DFT results

Within GGA-PBE, GaBAs<sub>2</sub> (P-4m2) (remark: doubtful: the cell and its end members may not have kept one structure) is found to have an energy of mixing from BAs and GaAs in the F-43m structure of 191.5 meV/atom.